With optB88-vdW//rev-vdW-DF2, we obtain for the reaction BOC(CH3)(CHC(CH3)(O))* → acac* + B* on Ir(100) (acac: acetylacetonate) (remark: not checked against measurements) a reaction energy with each species adsorbed separately of 0.19 eV.
Calculations on AlCl₃I(ads) → AlCl₃(ads) + I(ads) on Al/Cu-terminated η2-CuAl(001) in the b < c < a axis setting with rev-vdW-DF2 (remark: this method puts whole depositions too far uphill) yield a reaction energy with each species adsorbed separately of -0.35 eV.
With HSE06-D3(BJ)//r2SCAN+rVV10, we obtain for the reaction SiH2Cl2 → SiH2Cl* + Cl* (dissociative adsorption) on bare anatase TiO2(101) (1.16 nm² cell) a computed thin-slab band gap with surface states for the starting surface of 4.04 eV, a slab HOMO energy vs. vacuum before reaction of -8.58 eV and a lowest unoccupied orbital energy of the unreacted slab on the vacuum scale of -4.54 eV.
Calculations on diffusion of the Mg(Sc)-Va(Sc) complex in C-type Sc₂O₃ (path: the lowest for long-range travel, charge -4) with r2SCAN meta-GGA (remark: the pair may not be bound; not checked against measurements) yield a migration energy barrier of 2.41 eV.
Calculations on an In atom (bonded to 6 O; 3.07 Å from the defect) at an O vacancy holding two H (charge 0; as two H on metals; the missing O was bonded to 1 In and 2 Ga; nearest metals Ga at 1.9 Å, Ga at 2.0 Å, In at 2.5 Å, In at 3.1 Å and In at 3.3 Å) in a-In-Ga-O (cation ratio In:Ga = 2:1) with LAK on r2SCAN geometries (remark: such values missed their lab check, which had only other elements; a learned potential made the glass) yield a ¹¹⁵In C_Q of -162 MHz.
Calculations on a single O atom adsorbed on monolayer 1T-PtS₂ with r2SCAN+rVV10 (remark: this method missed its lab check on barriers) yield an adatom migration barrier for hopping in the most favorable direction of 2.482 eV.
Calculations on an O atom (in ClH2OSi; bonded to H and Si; donating an H bond to O) of the adsorbed product of the step O-SiHCl2* + H2O → O-SiHCl(OH)* + HCl (earlier: SiHCl3 binds at O-H and loses Cl as HCl) on amorphous InGaZnO4 with 6.9 OH per nm² (coverage 0.86 per nm²) with HSE06 ΔSCF on r2SCAN+rVV10 geometries (remark: not checked against measurements; one small patch, and a learned potential made the glass; the surface is metastable, as it has a lower form; the product may have lower forms) yield a XPS chemical shift of O 1s vs. O bonded to 2 H in H₂O(g) of -3.22 eV.
Calculations on the reaction Sc(MeCp)3* + H* → Sc(MeCp)2* + MeCpH* on Al/Sc-terminated Al3Sc(111) precovered with 6.9 H per nm² (2.03 nm² cell, MeCpH: 1-methylcyclopentadiene) with RPBE//rev-vdW-DF2 (remark: the surface itself rearranges; the layer rearranges into a higher form than its reference, and a lower one may exist; the search may have missed a lower arrangement of the layer; the path may rise further; the barrier may be too low, as DFT didn't follow the whole path; only an estimate, as no saddle converged) yield an activation energy relative to the separately adsorbed reactants of 1.57 eV.
Calculations on the Se(P)–Hᵢ pair in zinc blende InP (F4̄3m) (charge 0, C3v symmetry, local vibrational mode: the 2nd highest of 2 found about its light atoms, a bend or wag of H across its bond to In, 2-fold degenerate) with RPBE at r2SCAN's lattice yield a harmonic vibrational frequency (64-site supercell, single k-point) of 658 1/cm.
With rev-vdW-DF2, we obtain for the MoCl₄–MoSi₂(110) adsorption system (tetragonal substrate, molybdenum/silicon surface termination) (remark: this method missed its lab check on binding energies) a harmonic ΔG_ads at 200 °C, 10 Pa of -3.60 eV, a harmonic ΔG_ads at 300 °C, 10 Pa of -3.31 eV and a harmonic ΔG_ads at 400 °C, 10 Pa of -3.02 eV.
With r2SCAN meta-GGA, we obtain for vanadium (V, which isn't a vacancy) on Ce's site in ceria (CeO2) (Fm-3m) a Bader charge of the V atom in charge state +2 of 2.32 e, a Bader charge of the V atom in charge state +1 of 2.32 e and a Bader charge of the V atom in charge state -1 of 1.96 e.
Calculations on Sb on N's site in wurtzite AlN (P63mc) (charge -1, spin 1/2, about Cs symmetry, nucleus: N with 4 Al at 1.84 to 1.90 Å, 3.22 Å from the atom with the most spin) with HSE06 hybrid DFT yield a PAW-sphere p spin population of the atom of 0.025 electrons.
Calculations on solute Rh atoms in Ti₅Si₃ (P6₃/mcm) (rich limits from the elemental reference phases or the onset of spontaneous vacancy formation, neglecting secondary compound phases) with r2SCAN meta-GGA (remark: this method missed its lab check) yield an equilibrium Ea for Ti-vacancy-assisted diffusion from the ground-state site, Ti-rich of 6.41 eV and an equilibrium activation energy for diffusion by the Ti vacancy mechanism, relative to its most stable site (Si-rich limit) of 4.14 eV.
Calculations on MgZnO₂ (Pmc21) with 12.5% of the Zn sites occupied by Ge (2.6×10²¹ cm⁻³) (ordered (non-random) alloy, ordered array of neutral dopants, undoped-host r2SCAN cell, site point group Cs, SOC off) with LAK on r2SCAN geometries (remark: not checked against measurements; the host is distorted throughout the cell; another form is close in energy, and other methods may prefer it; the conduction band edge is ill-defined) yield a ΔE of the lowest split CBM level (doped minus undoped) of -1.760 eV, a spectral weight of the lowest level of the split conduction band edge of 37 %, a ΔEC on doping, 2nd-lowest sublevel of the split edge of 0.894 eV and a spectral weight of the second-lowest CBM-derived level of 55 %.
Calculations on the reaction HfH(cyclo[CCHCHCHCH])(NH)Cl* → HfH(cyclo[CCHCHCHCH])(NH)* + Cl* on Hf/N-terminated HfN(100) with harmonic transition-state theory on rev-vdW-DF2 (remark: this method missed its lab check on barriers) yield a lg(k_fwd/s⁻¹) at 200 °C of 8.2, a lg(k_fwd/s⁻¹) at 300 °C of 8.9, a lg(k_fwd/s⁻¹) at 400 °C of 9.4 and a log10(k_rev/s⁻¹) at 300 °C, per site at unit coverages of 8.7.
With RPBE//r2SCAN+rVV10, we obtain for the ligand transfer Cl* + Al(CH3)3 → CH3* + AlCl(CH3)2, which hands CH3 to a top Hf atom (originally bonded to 4 O and 3 Cl) on chlorinated (1̄11)-oriented slab of monoclinic HfO₂ with 9.2 × 10¹⁴ chlorine atoms per cm² (1.31 nm² surface cell) (remark: not checked against measurements; a far lower form of the product probably exists; includes the strain of a crowded layer) a ΔE (separated reactants → separated products) of 0.30 eV, a reaction energy from the separated reactants to the adsorbed products, before desorption of 0.56 eV and a desorption energy of the product molecule of -0.26 eV.